With r2SCAN, we obtain for a dilute Pd solute in Ni3Rh3S8 (space group R-3m) (remark: it replaces Ni) a solution enthalpy at the solid solubility limit of 0.29 eV and a volume change of the host lattice of 2.5 Å³ per solute atom. Calculations on As vacancy in BiAsSe3 (space group R3m) (in the growth that favours it most) with r2SCAN+rVV10 with HSE06 band edges (remark: further charges may be stable) yield a formation energy for E_F in the middle of the band gap of 0.00 eV. Calculations on the Cl-Si pair (ClC–SiC) in 4H-SiC with HSE06 yield an acceptor level (0/-) above E_v of 2.80 eV and an acceptor level (0/-) below E_c of 0.34 eV. With r2SCAN+rVV10 with HSE06 band edges, we obtain for Al at the Sn position (AlSn) in SnI4O12 (space group P-1, no. 2) (host decomposition products as atomic reservoirs) an E_form at the VBM (q = +2) of 0.68 eV, an E_form at the VBM (q = 0) of 1.40 eV and an E_form at the VBM (q = -1) of 2.25 eV. With r2SCAN, we obtain for a (0001) slab of Sn2Ag2Mg2Ca (space group R-3m, no. 166) (terminated by Ca over Sn) an E_vac − E_F of 2.61 eV. With r2SCAN, we obtain for a (10-11) slab of Al3RhY10 (space group P63/mmc, no. 194) (terminated by a half layer of Y over Y and 2 Al) a directionally averaged tensile surface stress of 1.3 N/m. Calculations on Er at the Ca position (ErCa) in ZrHfCa2O6 (space group P21/c, no. 14) (optimal growth conditions for forming the defect) with r2SCAN with HSE06 band edges (remark: further charges may be stable) yield a formation energy for E_F in the middle of the band gap of -1.37 eV. Calculations on a (100) slab of LaSe2 (space group P21/c, no. 14) (terminated by Se over La, from the bulk band edges) with HSE06 yield an E_vac − E_CBM of 4.75 eV. Calculations on a Li interstitial (Li_i) in rock-salt MgSe (space group Fm-3m, no. 225) (optimal growth conditions for forming the defect) with r2SCAN with HSE06 band edges yield an E_form at the VBM (q = +1) of -0.92 eV and an E_form at the VBM (q = 0) of 1.72 eV. Calculations on an O self-interstitial (O_i) in huntite-type NdGa3B4O12 with r2SCAN with HSE06 band edges (remark: further charges may be stable) yield an unpaired electron number in the q = 0 state of 0.00, an unpaired electron number in the q = -1 state of 1 and an unpaired electron number in the q = -2 state of 0.00. Calculations on a (001) slab of L10 IrMn (space group P4/mmm, no. 123) (terminated by a half layer of Mn over Ir) with r2SCAN yield an atom-projected moment m of the Mn atoms closest to the surface of 3.98 μ_B. With r2SCAN, we obtain for a (10-10) slab of ZnCuRhMg3Y3 (space group P-6, no. 174) (terminated by a half layer of Mg over Zn) an E_vac − E_F of 3.64 eV. Calculations on a Ge-site vacancy (VGe) in cubic inverse perovskite Ca3GeO with HSE06 (remark: further charges may be stable) yield a double donor level (2+/+) above E_v of 0.49 eV, a double donor level (2+/+) below E_c of 0.00 eV, a donor level (+/0) above E_v of 0.49 eV and a donor level (+/0) below E_c of 0.00 eV. With r2SCAN with HSE06 band edges, we obtain for a F interstitial (F_i) in β-Ga2O3 (space group C2/m, no. 12) a triple donor level (3+/2+) above E_v of 0.26 eV, a triple donor level (3+/2+) below E_c of 3.92 eV, a double donor level (2+/+) above E_v of 0.97 eV, a double donor level (2+/+) below E_c of 3.21 eV, a transition level (+/-) above E_v of 1.80 eV and a transition level (+/-) below E_c of 2.38 eV. With r2SCAN with HSE06 band edges, we obtain for Ga on Sr's site in SrGa2Si2O8 (space group P21/c) (in the growth that favours it most) a formation energy for E_F in the middle of the band gap of 2.90 eV. Calculations on a neutral O-site vacancy (VO) in MgSb2O4 (space group P42/mbc, no. 135) (Wyckoff position 8g (0.18, 0.68, 0.25), O-rich limit) with r2SCAN yield a defect formation energy without geometry optimisation of 4.33 eV and a Δμ_tot of 0.0 μ_B. Calculations on the Ga-O pair (Ga_In–O_i) in bixbyite In2O3 (space group Ia-3, no. 206) with HSE06 (remark: Ga_In–O_i(-2) is lower with its parts further apart; at or just beyond a band edge in HSE06) yield a transition level (0/2-) above E_v of 2.79 eV and a transition level (0/2-) below E_c of -0.19 eV. With HSE06, we obtain for the F-Ge pair (FO–GeLa) in A-La2O3 a pairing energy (energy released on pairing) for Fermi level at the host's own trapped hole's level of 0.25 eV, a pairing energy (energy released on pairing) for E_F at midgap of 0.25 eV and a pairing energy (energy released on pairing) for E_F at the CBM of 1.70 eV. With r2SCAN+rVV10 with HSE06 band edges, we obtain for N at the Te position (NTe) in ZnCd7Te8 (space group F-43m, no. 216) (at (0.87, 0.87, 0.87), Wyckoff 16e, for the growth condition that minimizes the defect's E_f) a formation energy for E_F in the middle of the band gap of 2.65 eV. Calculations on a (001) slab of Zn13Fe (space group C2/m, no. 12) (terminated by Zn over 2 Zn and, on the other side, terminated by Zn over Zn) with r2SCAN yield a surface energy averaged over both terminations of 1.15 J m-2 and a mean tensile surface stress averaged over in-plane directions of 1.6 N/m. Calculations on an O-site vacancy (VO) in HfBaSi3O9 (space group P-6c2, no. 188) (Wyckoff position 6k (0.42, 0.28, 0.25)) with DD-RSH-CAM yield a transition level (2+/0) above E_v of 4.50 eV, a transition level (2+/0) below E_c of 4.33 eV, an acceptor level (0/-) above E_v of 7.91 eV, an acceptor level (0/-) below E_c of 0.92 eV, a double acceptor level (-/2-) above E_v of 8.61 eV and a double acceptor level (-/2-) below E_c of 0.22 eV. With HSE06, we obtain for Co on Li's site in LiVO2(TeO3) (space group P212121) (remark: further charges may be stable) a transition level (4+/+) above E_v of 0.88 eV, a transition level (4+/+) below E_c of 3.14 eV, a donor level (+/0) above E_v of 2.39 eV and a donor level (+/0) below E_c of 1.63 eV. Calculations on interstitial P in Sr2ZnP2 (space group Ibam) (in the growth that favours it most) with r2SCAN+rVV10 with HSE06 band edges yield an E_form at the VBM (q = +3) of 1.83 eV, an E_form at the VBM (q = +2) of 1.36 eV, an E_form at the VBM (q = +1) of 1.13 eV, an E_form at the VBM (q = 0) of 1.91 eV and an E_form at the VBM (q = -1) of 2.47 eV. With r2SCAN, we obtain for a (0001) slab of glaserite-type V2YK3O8 (terminated by a half layer of K over O, from the bulk band edges) a VBM depth below vacuum of 6.38 eV. Calculations on a Te-site vacancy (VTe) in marcasite FeTe2 with r2SCAN with HSE06 band edges (remark: further charges may be stable) yield an unpaired electron number in the q = -1 state of 3, an unpaired electron number in the q = -2 state of 2 and an unpaired electron number in the q = -3 state of 3. With r2SCAN+rVV10, we obtain for the (11-2) surface of SrNi(CN)4·5H2O (space group C2/m) (ending in SrN2H2 over C2N2H3O2, from the bulk band edges) a VBM depth below vacuum of 6.25 eV. Calculations on a (010) slab of MoLaO4 (space group C2/c, no. 15) (terminated by 2 O over La, from the bulk band edges) with HSE06 yield a VBM depth below vacuum of 5.20 eV. With DD-RSH-CAM, we obtain for Cl at the O position (Cl_O) in gurimite (V2Ba3O8) (crystallographic site 6c, frac. coords. [0, 0, 0.33]) a donor level (+/0) above E_v of 3.37 eV and a donor level (+/0) below E_c of 3.86 eV. With r2SCAN, we obtain for a (11-1) slab of GeSi2S6 (space group C2/c, no. 15) (terminated by S over S and SiS) a surface energy σ of 0.11 J m-2. Calculations on a (10-11) slab of YRbS2 (space group R-3m, no. 166) (terminated by a half layer of Rb over S, from the bulk band edges) with r2SCAN+rVV10 yield a VBM depth below vacuum of 4.55 eV. With r2SCAN with HSE06 band edges, we obtain for Ga on Ag's site in alpha-AgGaO2 (space group R-3m) (in equilibrium with the phases into which the crystal would decompose) (remark: further charges may be stable) an E_form at the VBM (q = +2) of 1.61 eV, an E_form at the VBM (q = +1) of 2.49 eV and an E_form at the VBM (q = 0) of 3.61 eV. With r2SCAN, we obtain for a (010) slab of M-type TaGdO4 (space group C2/c, no. 15) (terminated by 2 O over Gd) an atom-projected moment m of the Gd atoms closest to the surface of 6.85 μ_B.